Computed values

HSEsol predicts that Rb4I3BrF4 in Amm2, no. 38 (remark: doubtful: it includes the strain energy of another functional's geometry) has an energy of mixing from RbIF and RbBrF in the I4/mmm structure of -6.470 meV/atom.